DFT results

| Crystal | Symmetry | Case | Functional | Remark | Result |
|---|---|---|---|---|---|
| CrSc$_{2}$H$_{6}$(111) slab | Fm$\bar{3}$m, cubic | 15.0 Å film | PBEsol | - | E$_{surf}$ 1.10 J/m2 |
| MgScInS4 | Imma | Cr substituting for Sc, 1 in 4 | r²SCAN | - | net magnetic moment of the simulation cell (spin only) 3 μ_B; highest spin magnetic moment among all atomic sites 2.895 μ_B |
| Ga$_{2}$Zn$_{2}$Y | P4/nmm, tetragonal | neutral Ga-site vacancy (4-fold site), 30-atom cell | r²SCAN | - | D(E) averaged from about 0.4 eV below to about 0.4 eV above E$_{F}$ 0.287 states/eV per atom |
| LaGe$_{5}$ | Immm, orthorhombic | Sn substitutional on Ge (10-fold site), 1 in 20 | LDA | doubtful: it includes the strain energy of another functional's geometry | ΔE$_{sub}$ 0.06 eV |
| La₄SOSe₄ | Amm2, No. 38 | - | SevenNet-l3i5+D3(BJ) (machine-learned potential) | - | formation energy from the elements -2.34 eV/atom |
| BaZrO$_{3}$ (barium zirconate) | I4/mcm, tetragonal | Re substitutional on Zr, 1 in 6 | r²SCAN+rVV10 | doubtful: it includes the strain energy of another functional's geometry | ΔE$_{sub}$ 6.48 eV |
| SnGeTe$_{2}$ | Cmcm, orthorhombic | - | revTPSS | doubtful: it includes the strain energy of another functional's geometry | enthalpy of mixing ΔH$_{mix}$ from the I4/mmm end members GeTe and SnTe 7.599 meV per atom |
| Al$_{2}$In$_{4}$Sr$_{3}$(010) slab | C2/m, monoclinic | 4.9 Å film | r²SCAN | - | workfunction 2.84 eV |